Compound & Functional & Remark & Grain boundary energy [J/m²] \\
\hline
Σ75 (7-51)[11-2] symmetric tilt grain boundary in diamond-cubic C & GGA-PBEsol & not checked against measurements & 2.937 \\
fcc Al Σ13(431)[-111] STGB & GGA-PBEsol & the same calculation in r2SCAN missed its lab check & 0.532 \\